With r2SCAN+rVV10, we obtain for a random alloy of Ge0.875V0.125S [Pnma, orthorhombic] (remark: The cell didn't keep the structure that is given, since its layers have bonded to each other (one V-S contact between them has closed from 3.18 to 2.51 Å), so its values are those of a distorted form) a site-averaged size of the atomic-sphere spin moment on vanadium of 2.28 Bohr magnetons.

Calculations on a random alloy of MgV0.25Al1.75O4 [Fd-3m, cubic] with r2SCAN+U yield a site-averaged size of the atomic-sphere spin moment on vanadium of 1.52 Bohr magnetons.